Calculated properties

Calculations on CoPdSe₂ [R3̄m] (+1.2% (0001) biaxial strain) with DFT-PBE yield a D(E) averaged from about 0.2 eV below to about 0.2 eV above E_F of 0.916 states/eV per atom, an average v_F of 2.404 10⁵ m/s, a strain energy per atom of 1.802 meV/atom and a mean in-plane normal stress in the tension-positive convention of 1.263 GPa.
With DFT-PBE, we obtain for NiCuPtCo [P4mm] a D(E) averaged from about 0.2 eV below to about 0.2 eV above E_F of 1.015 states/eV per atom, an average v_F of 2.979 10⁵ m/s, a spin polarisation near the Fermi level of -56.65 %, a maximum site-projected spin moment of 1.755 Bohr magnetons, an orientationally averaged unscreened plasma frequency of 5.590 eV and a ħω_p,ab of 5.878 eV.
Calculations on Rb2AuInI6 [P4/mmm] with DFT-PBE yield a D(E) averaged from about 0.2 eV below to about 0.2 eV above E_F of 0.115 states/eV per atom.
With DFT-PBE, we obtain for Mo₂WTa₂ [I4mm] (+1.5% (001) biaxial strain) a D(E) averaged from about 0.2 eV below to about 0.2 eV above E_F of 0.519 states/eV per atom, a strain energy per atom of 10.34 meV/atom and a mean in-plane normal stress in the tension-positive convention of 6.503 GPa.